According to HSE06@PBE, a sheet of gamma-GaSe in R3m (2 layers) has a conduction band minimum below the vacuum level of 3.6 eV. Measurements on GaSe (phase not stated) find an electron affinity of 3.35 eV. According to GGA-PBEsol, ZrTiSi2 in Pmn21 has an E_form of -0.9 eV/atom.